{"compound": "tetragonal GeHf₂N₄", "space_group": "I4̄2d, no. 122", "system": "uniaxial [001] strain of -2.4%", "method": "BEEF-vdW", "calculated lowest direct bandgap [eV]": 1.758}
{"compound": "monoclinic BiSc₃SeTe₅", "space_group": "Cm, no. 8", "system": "-1% isotropic strain within the (100) plane", "method": "DFT-HSE06", "calculated lowest direct bandgap [eV]": 1.370}
{"compound": "triclinic AgInTe₅Zn₃", "space_group": "P1, no. 1", "method": "DFT-HSE06", "calculated lowest direct bandgap [eV]": 1.687}
{"compound": "trigonal BiK₃Nb₂O₉", "space_group": "P3̄m1, no. 164", "method": "WC", "calculated lowest direct bandgap [eV]": 1.827}